| Compound | Method | Remark | E^f[D^0] at the W-rich limit, with hcp Hf as the Hf reservoir [eV] | E^f[D^0] at the Se-rich limit, with hcp Hf as the Hf reservoir [eV] |
|---|---|---|---|---|
| Hf on W's site in free-standing monolayer 2H-WSe2 | r2SCAN+rVV10 | a lower bound, as the guest's own compounds aren't counted; not checked against measurements | -1.02 | -2.64 |